Ga4AlIn3Sb8 (R3m) by HSE06 (remark: doubtful: it includes the strain energy of another functional's geometry) -> alloy formation enthalpy from the R3m parent compounds GaAlSb2 and GaInSb2 1.859 meV atom⁻¹